Calculated properties

Ca2Pt [R-3m, no. 166], keeping the Ba2Pt lattice; HSE06; electronic density of states near the Fermi level (within about 0.2 eV) 0.371 states/eV per atom; mean carrier speed at the Fermi energy 3.767 10⁵ m/s
Rh5PtNi4 [P3m1, no. 156], uniaxial strain ε = -3.6% along [0001]; PBEsol (remark: doubtful); electronic density of states near the Fermi level (within about 0.2 eV) 1.758 states/eV per atom; DOS spin polarization near E_F -2.14 %; largest atomic spin magnetic moment 0.757 μ_B; energy relative to the unstrained structure 12.67 meV/atom; uniaxial normal stress (compression negative) -10.74 GPa
WRu2Pt [Amm2, no. 38], (001)-plane biaxial strain: -3%; PBEsol; electronic density of states near the Fermi level (within about 0.2 eV) 0.734 states/eV per atom; energy relative to the unstrained structure 44.11 meV/atom; average in-plane normal stress (+ tensile, − compressive) -17.31 GPa
NiAuAgIn [F-43m]; LAK; electronic density of states near the Fermi level (within about 0.2 eV) 0.406 states/eV per atom; mean carrier speed at the Fermi energy 9.004 10⁵ m/s
PdPt2Sb2 [R-3m, no. 166], uniaxial strain ε = +2% along [11-20]; LDA; electronic density of states near the Fermi level (within about 0.2 eV) 0.374 states/eV per atom
FeSi-type CrSi, (110)-plane biaxial strain: +3%; r2SCAN (remark: doubtful: the average over energy may be far from the value at the Fermi level itself, and can even change the other way); electronic density of states near the Fermi level (within about 0.2 eV) 1.044 states/eV per atom
BaAu2AlSn [P4/nmm, no. 129], at 2 GPa; HSE06; electronic density of states near the Fermi level (within about 0.2 eV) 0.392 states/eV per atom
Ag5Cu3 [P4/mmm, no. 123]; AM05; electronic density of states near the Fermi level (within about 0.2 eV) 0.273 states/eV per atom
Zr6RuRh [I4/mmm, no. 139], (001)-plane biaxial strain: -1.2%; r2SCAN; electronic density of states near the Fermi level (within about 0.2 eV) 0.916 states/eV per atom; energy relative to the unstrained structure 3.613 meV/atom; average in-plane normal stress (+ tensile, − compressive) -2.401 GPa
L12 Pt3Ag [Pm-3m], +2.25% uniaxial strain along [111]; r2SCAN; electronic density of states near the Fermi level (within about 0.2 eV) 0.895 states/eV per atom; mean carrier speed at the Fermi energy 4.197 10⁵ m/s; energy relative to the unstrained structure 5.094 meV/atom; uniaxial normal stress (compression negative) 4.616 GPa
Cu3Au-type VPt3; r2SCAN; electronic density of states near the Fermi level (within about 0.2 eV) 0.934 states/eV per atom; mean carrier speed at the Fermi energy 2.953 10⁵ m/s; DOS spin polarization near E_F 61.44 %; G_VRH 117.0 GPa; VRH Young's modulus 303.8 GPa; elastic modulus C11 367.5 GPa
Cu6Ga2BiSb [P-6m2, no. 187]; WC (remark: doubtful); electronic density of states near the Fermi level (within about 0.2 eV) 0.425 states/eV per atom
B2 TiRu [Pm-3m, no. 221]; PBEsol+SOC; electronic density of states near the Fermi level (within about 0.2 eV) 0.262 states/eV per atom
HfWS3Se [R3m, no. 160]; HSE06+D3(BJ); electronic density of states near the Fermi level (within about 0.2 eV) 0.181 states/eV per atom
MoIr3 [P63/mmc, no. 194], (0001)-plane biaxial strain: -1%; PBEsol (remark: doubtful: the average over energy may be far from the value at the Fermi level itself, and can even change the other way); electronic density of states near the Fermi level (within about 0.2 eV) 0.571 states/eV per atom
SrCa3Cu4 [P3m1, no. 156], uniaxial strain ε = +1% along [1-100]; LDA; electronic density of states near the Fermi level (within about 0.2 eV) 0.528 states/eV per atom
Mo3RuCN [Imm2, no. 44]; PBEsol (remark: doubtful: the average over energy may be far from the value at the Fermi level itself, and can even change the other way); electronic density of states near the Fermi level (within about 0.2 eV) 0.652 states/eV per atom
TaW2B4 [Immm, no. 71], under +3.38% shear between [100] and [010]; r2SCAN; electronic density of states near the Fermi level (within about 0.2 eV) 0.295 states/eV per atom; energy relative to the unstrained structure 9.228 meV/atom; shear stress 8.893 GPa
TlRhSe2 [R-3m], on the lattice of KRhSe2; LDA; electronic density of states near the Fermi level (within about 0.2 eV) 0.462 states/eV per atom; mean carrier speed at the Fermi energy 3.715 10⁵ m/s
Ba2In5Al3 [P-4m2, no. 115], at 0.5 GPa; mTASK (remark: doubtful); electronic density of states near the Fermi level (within about 0.2 eV) 0.226 states/eV per atom
In4GaP4Bi [R3m], -3% biaxial strain in the (0001) plane; r2SCAN; electronic density of states near the Fermi level (within about 0.2 eV) 0.177 states/eV per atom; energy relative to the unstrained structure 17.35 meV/atom; average in-plane normal stress (+ tensile, − compressive) -3.368 GPa
Pt8Ni [I4/mmm, no. 139]; r2SCAN; electronic density of states near the Fermi level (within about 0.2 eV) 1.316 states/eV per atom; DOS spin polarization near E_F -34.38 %; largest atomic spin magnetic moment 1.086 μ_B
Sc4ZrFe5 [P4/mmm, no. 123], at 2 GPa; PBEsol; electronic density of states near the Fermi level (within about 0.2 eV) 1.244 states/eV per atom; DOS spin polarization near E_F -57.20 %; largest atomic spin magnetic moment 0.963 μ_B
CoPdTi2 [Pm, no. 6]; PBEsol; electronic density of states near the Fermi level (within about 0.2 eV) 0.928 states/eV per atom; mean carrier speed at the Fermi energy 2.312 10⁵ m/s